DFT results

amorphous indium gallium zinc oxide with an atomic ratio of In:Ga:Zn = 1:3:6, Zn atom (neighbours O at 2.01, 2.02, 2.04 and 2.07 Å; H at 1.69 Å; nearest metal Ga at 2.76 Å; 1.69 Å from the defect) at interstitial H (charge -1; as H on metal; nearest metals Zn at 1.7 Å, Ga at 1.7 Å, Zn at 2.5 Å, Zn at 2.9 Å and Zn at 3.1 Å)
functional: HSE06 on r2SCAN geometries
remark: such values missed their lab check; a learned potential made the glass; usually not the lowest form at this charge
quadrupole coupling C_Q of ⁶⁷Zn: 12.6 MHz
field-gradient asymmetry η: 0.47

La$_{2}$O$_{3}$(0001) (hexagonal phase, clean surface), surface O atom (bonded to 3 La, and to Hf of the adsorbate; 0.5 Å above the adsorbate-free surface's top heavy atom) beside intact adsorbed HfCp(NMe2)3, coverage = 0.83/nm2
functional: HSE06 ΔSCF on r2SCAN+rVV10 geometries
remark: its lab check passed, but had no case like this; the substrate's O line converged slowly; a little less sure, as it converged slowly
core-level O 1s binding-energy shift (relative to the substrate's own line): 0.77 eV

transition state of the gas-phase reaction Ru(cyclo[CHCHCHCHN])(EtCp) + Si(CH3)(OSiH3)3 → Ru(cyclo[CHCHCHCHN])(CH3) + Si(OSiH3)3(cyclo[C(CH2CH3)CHCHCHCH]), singlet path, step 2 of 2; second reactant: a molecular model of a methyl; surface modeled: a low-k organosilicate
functional: ωB97X-D3(BJ)
Ru-C distance (bond that the reaction breaks): 2.01 Å
Ru-C Mayer bond order (bond that the reaction breaks): 1.62
Si-C distance (bond that the reaction breaks): 3.37 Å
Si-C Mayer bond order (bond that the reaction breaks): 0.04
Ru-C distance (bond that the reaction forms): 2.09 Å
Ru-C Mayer bond order (bond that the reaction forms): 0.98

one adsorbed Na atom on the bare (10-10) surface of AlN
functional: r2SCAN+rVV10
remark: this method missed its lab check on metal adatoms
adsorption energy from the free atom (negative if bound): -1.475 eV

pristine InP(110), band of the symmetric Si-C stretch of CH3 bonded to Si (one mode per cell) at the reacting site after the step SiMe3(NMe2) → SiMe3* + NMe2*, 1.5 nm² supercell
functional: DFT-PBEsol
remark: the product may have lower forms
mean length of the stretching bonds: 1.873 Å

CuAl$_{2}$ (I4/mcm, No. 140), substitutional Bi impurity at the Al site, chemical potentials bounded by the elemental phases or spontaneous vacancy formation, competing compounds not considered
functional: PBEsol on r2SCAN geometries
remark: not checked against measurements
solution energy (Cu-rich, Bi from bulk Bi): 1.04 eV
solution energy (Al-rich, Bi from bulk Bi): 1.30 eV

an As vacancy near the interface of Al2O3 on In0.5Ga0.5As(110), 0.6 Å into the In0.5Ga0.5As from interface 1, the upper (110) face of In0.5Ga0.5As against Al2O3, at a site bonded to 1 Al + 2 Ga + 1 In
functional: DFT-r2SCAN
remark: one site in one model; a metastable level in HSE06; includes a wider rearrangement of the stack; not converged with the cell's size; the same calculation in HSE06 missed its lab check
transition level above valence band of In0.5Ga0.5As (0/-1): 0.03 eV

amorphous indium gallium oxide with an atomic In:Ga ratio of 2:1, O atom (bonded to 2 In and 1 Ga; 2.73 Å from the defect) at an O vacancy with one H 4.4 Å away (charge +1; as H on metal; the missing O was bonded to 1 In and 2 Ga; the metals nearest to the vacant site are Ga at 2.1 Å, Ga at 2.5 Å, In at 2.7 Å, In at 3.1 Å and Ga at 3.2 Å)
functional: HSE06 on r2SCAN geometries
remark: such values missed their lab check; a learned potential made the glass
quadrupole coupling C_Q of ¹⁷O: 5.27 MHz

HfO$_{2}$:(Gd,F) in the polar Pca2₁ phase, 12.5% cation-site Gd and 6.25% anion-site F, cell and ions relaxed to zero stress, single Hf$_{28}$Gd$_{4}$O$_{60}$F$_{4}$ SQS cell, single-domain state, 1 along the long axis, 3 along P measured from the fluorite phase
functional: r2SCAN+rVV10
remark: not checked against measurements
elastic constant C44: 87 GPa
elastic constant C55: 88 GPa
elastic constant C66: 122 GPa

aqueous reaction of water with the Y$_{2}$O$_{3}$ model cluster Y(OH)F(H$_{2}$O)-OY(OH)$_{2}$(H$_{2}$O) that breaks the Y–O bond, hydrolytic cleavage in neat water with 3 additional explicit waters
functional: LC-ωPBE-D3(BJ)/SMD//B3LYP-D4
remark: this method missed its lab check; the change with temperature is unreliable; the metal has fewer neighbors than in many solids, so may react far more easily than its film; the metal may hold too few waters; ωB97M-V's barriers on metals are below measured ones; forms with a further bridge, which can be much lower, were left out
log10 of the Eyring rate per bond in s⁻¹ (80 °C, in pure water): 7.5
log10 of the Eyring rate per bond in s⁻¹ (160 °C, in pure water): 8.3

TS3, aqueous H$_{2}$O$_{2}$ attack on the Zr-O bond of Zr(OH)F$_{2}$-OZr(OH)$_{3}$ (ZrO$_{2}$ cluster), O-O bond of H$_{2}$O$_{2}$ retained, 3 further explicit waters, etchant at 1 mol/L, a path on which the metal first binds the new group; at this point: 2 H transfers
functional: B3LYP-D4/C-PCM
Zr-O distance (bond to the leaving group): 2.099 Å
magnitude of the imaginary frequency: 409 cm-1

amorphous indium gallium zinc oxide with an atomic ratio of In:Ga:Zn = 2:1:3, O atom (bonded to 2 In and 1 Zn; 3.51 Å from the defect) at an O vacancy (charge 0; the missing O was bonded to 3 In; nearest metals In at 1.9 Å, In at 2.0 Å, In at 2.6 Å, Ga at 2.7 Å and Ga at 3.2 Å)
functional: DFT-r2SCAN
remark: such values missed their lab check; a learned potential made the glass
quadrupole coupling C_Q of ¹⁷O: 5.19 MHz
field-gradient asymmetry η: 0.78